Computed values

* rhombohedral C3NTi4 (space group R-3m), neutral vacancy on the C sublattice (site 2 of 2), 32 atoms per supercell: BLYP density of states within about 0.4 eV of the Fermi level 0.283 states/eV per atom
* monoclinic Mo2Nb2W3(001) (space group C2/m), 14.0 Å slab: DFT (LDA) density of states within about 0.2 eV of the Fermi level 0.714 states/eV per atom
* tetragonal CNNbTi(110) (space group P4/mmm), 4.4 Å slab: DFT-PBEsol density of states within about 0.2 eV of the Fermi level 0.414 states/eV per atom
* monoclinic BaCINS (space group P2_1/m): MACE-MPA-0+D3(BJ) (machine-learned potential) volume 27.1 Å³ per atom
* orthorhombic C4Mg3Ru (space group Immm): r2SCAN+D3(BJ) energy of formation 0.09 eV per atom
* trigonal Cu2HfP2 (space group P-3m1), P-site O, 1/12 substitution: SCAN (remark: doubtful: it includes the strain energy of another functional's geometry) substitution energy -1.26 eV
* monoclinic N3NbTa5 (space group Cm): DFT-PBE energy of formation -0.92 eV per atom
* Si3C (space group P3m1), neutral C interstitial, 36-atom cell: DFT-r2SCAN density of states within about 0.4 eV of the Fermi level 0.180 states/eV per atom
* monoclinic Al5GaSb6(010) (space group Cm), 19.8 Å slab: vdW-DF2 ionization potential 4.78 eV
* BaSrIn2O5 (space group Cc): DFT-PBE lattice constant a 17.36 Å, lattice constant b 6.175 Å, lattice constant c 5.979 Å
* trigonal ordered NiP0.5As0.5 (space group P3m1), neutral vacancy on the P sublattice, 36 atoms per supercell: DFT-PBEsol density of states within about 0.4 eV of the Fermi level 0.479 states/eV per atom
* rhombohedral AlBNSb(11-20) (space group R3m), 10.2 Å slab: DFT-PBEsol work function 4.15 eV
* cubic dititanium carbide: DFT (LDA) density of states within about 0.4 eV of the Fermi level 0.511 states/eV per atom
* 2H-carborundum: PET-MAD-S 1.6 (machine-learned potential) energy of formation -0.33 eV per atom [experimental value: SiC (phase not stated): formation enthalpy = -15 kcal/mol (298 K)]
* monoclinic Ge3MoSi3W2(010) (space group Cm), 9.3 Å slab: rev-vdW-DF2 density of states within about 0.2 eV of the Fermi level 0.616 states/eV per atom
* orthorhombic NbScSi2(100) (space group Pmn2_1), 7.4 Å slab: DFT-PBE mean distance to the nearest neighbour 2.520 Å, distance between the film's outermost nuclei 5.813 Å, shortest distance between two atoms 2.393 Å
* hexagonal NaPSn(11-20) (space group P6_3mc), 5.8 Å slab: DFT-r2SCAN electron affinity 3.27 eV
* rock-salt BaTe (space group Fm-3m), (110) surface, 17.5 Å film: DFT-PBEsol ionization potential 3.98 eV [experimental value: BaTe (cubic, Fm-3m): ionisation energy = 4.8 eV (298 K, photoelectric threshold)]
* Fe3NiAs8 (space group P2/m): AM05 net moment 0.07 μB per atom
* Ta3BrCl7, sheet: DFT (LDA) (remark: doubtful: it includes the strain energy of another functional's geometry) energy of mixing from Ta3Br8 and Ta3Cl8 as such sheets 0.314 meV/atom
* tetragonal ordered In0.2Al0.8(110) (space group I4/mmm), 6.3 Å slab: DFT-PBEsol work function 4.30 eV
* r-boron nitride, 2D slab, 1 ML: DFT (LDA) mean electron mass 0.92 electron masses
* L10 GaMn(110), 5.7 Å slab: DFT-PBEsol surface energy 1.77 J/m²
* MnP-type zirconium monotelluride(100), 7.4 Å slab: optB88-vdW theoretical band gap 0.00 eV